Task: estimate the PBE0-D3(BJ) result for the gas-phase reaction TaEt5 + H2O → TaEt4(OH) + C2H6 (remark: not checked against measurements).
Answer: enthalpy change of the reaction at 298 K -168.9 kJ/mol and entropy change of the reaction at 298 K and 1 bar 32 J/(mol K)

Q: What does DFT (r2SCAN) give for a Zr dopant on a Ga site in zinc-blende gallium(III) arsenide (defect charge of +1)?
A: The As Bader charge (mean of 4 atoms, 2.6 Å from defect centre) is -0.91 e, the Ga Bader charge (mean of 12 atoms, 4.1 Å from defect centre) is 0.67 e and the As Bader charge (one atom, 4.7 Å from the defect center) is -0.66 e.